ordered AlP0.4As0.6 in Imm2, no. 44, (100) facet, 4.0 Å thick by HSE06@PBE => electron affinity 3.47 eV
Hf2SnS6 in C2/m, no. 12, two-dimensional crystal, 1L by DFT-PBEsol => electron affinity 5.53 eV
WSeTe in Pnnm, no. 58, two-dimensional crystal, 1L by HSE06@PBE => electron affinity 3.03 eV
3C-SiC, (110) facet, H-terminated 12.3 Å slab by DFT-PBEsol => electron affinity 3.38 eV
W2MoS4Se2, two-dimensional crystal by DFT-HSE06 (remark: doubtful) => electron affinity 3.91 eV
AlNbAs2Br2 in Pm, sheet, 2 layers by MS2 (remark: doubtful) => electron affinity 5.33 eV
ordered AlP0.75As0.25 in Cm, no. 8, (010) facet, 5.9 Å thick by rSCAN => electron affinity 5.23 eV
MoSTe in Cm, no. 8, two-dimensional crystal, 3 monolayers by rVV10 (remark: doubtful) => electron affinity 5.03 eV
HgSnCO in R3m, no. 160, (11-20) facet, 7.2 Å thick by WC => electron affinity 4.32 eV
Pb4SnSe5 in R-3m, (010) surface, 4.3 Å film by DFT-PBE => electron affinity 3.26 eV
LiScO2 in P4_12_12, no. 92, (001) facet, 6.6 Å thick by DFT-PBEsol => electron affinity 1.62 eV
α-YbH2, (110) facet, 7.4 Å thick by DFT-r2SCAN (remark: 4f levels left out) => electron affinity 1.61 eV